Computed values

When Rb$_{3}$AsO$_{4}$ (P6$_{3}$, hexagonal) is calculated with DD-PBE0+SOC, the calculated min. direct gap is 6.730 eV.